DFT results

According to r2SCAN meta-GGA, ruthenium at the Σ17 (530)[001] symmetric tilt boundary of bcc Mo (one solute per 0.87 nm² of boundary area) (remark: not checked against measurements) has an E_seg^FS (substitutional site in bulk Mo → most stable site on either fracture surface, negative = bound) of -0.96 eV.